Simulation summary

According to rev-vdW-DF2, the Sb_S defect (6-fold site) in AgCsS3 (C2/c, #15) (substitution level 1/24) has a net spin moment of the cell of 0.999 μB and a largest spin moment on one atom of 0.234 μB. According to r²SCAN+D3(BJ), the Y_Li^{×} defect in Cs2I6LiY (Fm-3m, #225) (40 atoms/cell) (remark: doubtful) has a net spin moment of the cell of 0.500 μB and a largest spin moment on one atom of 0.159 μB. According to r²SCAN+D3(BJ)-ATM, the Rb_i^{×} defect in Cl6IrMgRb (P312, #149) (27 atoms/cell) has a net spin moment of the cell of 1 μB and a largest spin moment on one atom of 0.223 μB. At the MS1 level, the Vac_Mn^{×} defect in MnSb2Yb (P4/nmm, #129) (32 atoms/cell) (remark: 4f levels left out; 4f moments left out) shows a net spin moment of the cell of 1 μB and a largest spin moment on one atom of 3.879 μB. At the rSCAN level, the In_Sn defect in cubic O4SnW (substitution level 1/4) shows a net spin moment of the cell of 1 μB and a largest spin moment on one atom of 0.432 μB. According to LAK, the Cr_Li defect (3-fold site) in Li2O (Pnma, #62) (substitution level 1/32) has a net spin moment of the cell of 5 μB and a largest spin moment on one atom of 4.324 μB. At the PBEsol+SOC level, the Nb_Hf defect (site 2 of 2) in Hf3O8Zr (I-42m, #121) (substitution level 1/12) shows a net spin moment of the cell of 0.997 μB, a largest spin moment on one atom of 0.718 μB and a largest orbital moment on one atom, in size of 0.006 μB. At the rVV10 level, the In_S^{×} defect (site 2 of 4) in Ga3InS4 (R3m, #160) (32 atoms/cell) (remark: doubtful: the moment doesn't fit the electron count, so bands are partly filled on this k-mesh) shows a net spin moment of the cell of 0.555 μB and a largest spin moment on one atom of 0.053 μB. At the PBEsol level, Co4CuNi (P3m1, #156) shows a net spin moment of the cell of 42.31 μB and a largest spin moment on one atom of 1.669 μB. According to HSE06, the K_Cs defect in CsHgNdSe3 (Cmcm, #63) (substitution level 1/6) has a net spin moment of the cell of 18 μB and a largest spin moment on one atom of 3.030 μB. According to BEEF-vdW, Sr substituting for In in InGaZnO4 (R3m) (1 in 4) has a net spin moment of the cell of 0.999 μB and a largest spin moment on one atom of 0.075 μB. At the optB88-vdW level, Sb substituting for S (site 1 of 3) in monoclinic Ga2S3 (Cc) (1 in 24) shows a net spin moment of the cell of 0.999 μB and a largest spin moment on one atom of 0.505 μB. At the SCAN+rVV10 level, a neutral Ni-on-Se antisite in a sheet of Ni5SiSe2 (32-atom cell) (remark: doubtful: the moment doesn't fit the electron count, so bands are partly filled on this k-mesh) shows a net spin moment of the cell of 1.24 μB and a largest spin moment on one atom of 0.281 μB. According to PBEsol, the Vac_P^{×} defect (next to 3 Al and 1 In) in AlAsInP (P1, #1) (32 atoms/cell) (remark: doubtful: the moment doesn't fit the electron count, so bands are partly filled on this k-mesh) has a net spin moment of the cell of 0.833 μB and a largest spin moment on one atom of 0.059 μB. At the PBEsol level, the Ni_U^{×} defect in β-NiO4U (24 atoms/cell) (remark: doubtful: the moment doesn't fit the electron count, so bands are partly filled on this k-mesh) shows a net spin moment of the cell of 3.336 μB and a largest spin moment on one atom of 1.088 μB. According to PBEsol, Cd substituting for Sc in ScCu2InO4 (C2/m) (1 in 4) has a net spin moment of the cell of 1 μB and a largest spin moment on one atom of 0.129 μB. According to r²SCAN+rVV10, the P_Li defect in FeLa2LiO6 (R-3, #148) (substitution level 1/4) (remark: not the ground state) has a net spin moment of the cell of 14 μB and a largest spin moment on one atom of 3.118 μB. According to r2SCAN, the S_Cl defect (site 2 of 3) in Cl3Rb (P-1, #2) (substitution level 1/18) has a net spin moment of the cell of 1 μB and a largest spin moment on one atom of 0.461 μB. At the WC level, the N_O defect (site 1 of 2) in F4KNaO2W (P4/nmm, #129) (25% N substitution) shows a net spin moment of the cell of 1 μB and a largest spin moment on one atom of 0.443 μB. At the MS-PBEl level, the N_O defect (site 4 of 6) in CrIn2MnO6 (P1, #1) (substitution level 1/18) shows a net spin moment of the cell of 20 μB and a largest spin moment on one atom of 3.714 μB. At the PBEsol+SOC level, the Co_Ca defect in perovskite CaO3Ti (Pnma, #62) (substitution level 1/8) shows a net spin moment of the cell of 2.997 μB, a largest spin moment on one atom of 2.456 μB and a largest orbital moment on one atom, in size of 0.174 μB. At the HSE06+D3(BJ) level, I substituting for Te (site 2 of 3) in Ti2Pt2Se5Te3 (P3m1) (1 in 9) (remark: doubtful: the run may have ended in a false, metastable or unconverged electronic or spin state) shows a net spin moment of the cell of 0.541 μB and a largest spin moment on one atom of 0.182 μB. According to PBEsol+SOC, the Mo_Sr defect in tetragonal O3SrTi (I4/mcm, #140) (substitution level 1/8) (remark: doubtful: the moment doesn't fit the electron count, so bands are partly filled on this k-mesh) has a net spin moment of the cell of 3.29 μB, a largest spin moment on one atom of 2.365 μB and a largest orbital moment on one atom, in size of 0.021 μB. According to r²SCAN+D4, P substituting for Se (site 3 of 7) in Mg2Cd4HgSe7 (R3m) (1 in 28) (remark: doubtful: the moment doesn't fit the electron count, so bands are partly filled on this k-mesh) has a net spin moment of the cell of 0.556 μB and a largest spin moment on one atom of 0.113 μB. According to PBEsol+U, the Mn_Ti defect in Cl6InTiTl2 (R-3, #148) (substitution level 1/4) has a net spin moment of the cell of 7 μB and a largest spin moment on one atom of 4.580 μB. According to SCAN+rVV10, C substituting for N in MnN4H8Cl2 (C2/m) (1 in 12) has a net spin moment of the cell of 14 μB and a largest spin moment on one atom of 4.529 μB. At the TASK level, the Au_S^{×} defect (site 3 of 4) in AsAuS4 (P-1, #2) (36 atoms/cell) shows a net spin moment of the cell of 0.999 μB and a largest spin moment on one atom of 0.222 μB. According to rVV10, Mn substituting for Sb (site 4 of 4) in Sb4Te3 (C2/m) (1 in 24) (remark: doubtful: the moment doesn't fit the electron count, so bands are partly filled on this k-mesh) has a net spin moment of the cell of 4.222 μB and a largest spin moment on one atom of 4.153 μB. According to vdW-DF-C09, Cr substituting for Ge in CaGeO3 perovskite (Pnma) (1 in 8) has a net spin moment of the cell of 2 μB and a largest spin moment on one atom of 1.750 μB. According to r²SCAN+rVV10, Pd substituting for Al in AlN (F-43m) (1 in 27) has a net spin moment of the cell of 3 μB and a largest spin moment on one atom of 1.096 μB. At the LDA level, a neutral Mn vacancy in MnBr2 (P63mc) (24-atom cell) shows a net spin moment of the cell of 33 μB and a largest spin moment on one atom of 4.485 μB. According to v2-sregTM, the In_Ge defect in Ca2GeO4 (Fddd, #70) (substitution level 1/4) has a net spin moment of the cell of 1 μB and a largest spin moment on one atom of 0.160 μB.